Calculated properties

ωB97M-V//ωB97X-D3(BJ) run on gaseous SrCl, name: strontium monochloride finished: weight of Sr-centered 5s orbitals in the relaxed anion's excess-electron orbital = 87 %, portion of the geometry-optimised anion's extra-electron orbital falling outside the shells occupied in the free atoms = 10 %, excess-electron orbital RMS radius (optimised anion) = 3.0 Å